DFT results

Q: What does r2SCAN meta-GGA give for an In atom (with a share of the trapped electrons; neighbours O at 2.10, 2.11, 2.17 and 2.18 Å; nearest metal In at 2.86 Å; 2.38 Å from the defect) at an O vacancy holding one H (charge -1; as H on metal; the missing O was bonded to 2 In and 1 Ga; nearest metals In at 1.8 Å, Ga at 2.1 Å, In at 2.4 Å, In at 3.5 Å and Ga at 3.5 Å) in amorphous InGaZnO4 cooled from the melt at 270 K/ps (remark: not checked against measurements; a learned potential made the glass; it may ionize in a larger cell; metals trap two of the electrons, and in HSE06 such forms are almost never as stable as charge +1; without the cell's charged background, about 0.2 eV higher per unit of positive charge; with the core hole its sign may differ)?
A: The initial-state In 1s core-level binding energy shift relative to the In average in the defect-free film is -0.10 eV and the ΔEB(In 1s, initial state) with respect to the same site in the defect-free cell is 0.13 eV.